Computed values

[PBEsol on r2SCAN geometries] Zr at an Ru site in a-Ru37Ta37N26, site average (remark: not checked against measurements; a learned potential made the glass; only 1 site gave a value; sites were chosen for an easy hop of the host's atom): Eb(solute–V_Ru), neighbouring pair, positive for attraction = -0.40 eV
[r2SCAN] Hf on Ru's site in amorphous Ru37Ta37N26, mean over sites (remark: not checked against measurements; a learned potential made the glass; some hops differ from the host atom's; only 1 site gave a value; sites were chosen for an easy hop of the host's atom): Eb(solute–V_Ru), neighbouring pair, positive for attraction = -0.22 eV
[r2SCAN] Ga on Ru's site in amorphous Ru37Ta37N26, mean over sites (remark: not checked against measurements; a learned potential made the glass; some hops differ from the host atom's; only 1 site gave a value; sites were chosen for an easy hop of the host's atom): Eb(solute–V_Ru), neighbouring pair, positive for attraction = -0.37 eV
[r2SCAN] Li at an Ru site in a-Ru50Ti50, site average (remark: not checked against measurements; a learned potential made the glass; sites were chosen for an easy hop of the host's atom): Eb(solute–V_Ru), neighbouring pair, positive for attraction = -0.30 eV
[PBEsol on r2SCAN geometries] Ge on Ru's site in amorphous Ru70Ta30, mean over sites (remark: not checked against measurements; a learned potential made the glass; sites were chosen for an easy hop of the host's atom): Eb(solute–V_Ru), neighbouring pair, positive for attraction = 0.31 eV, migration barrier into a neighboring Ru vacancy = 0.17 eV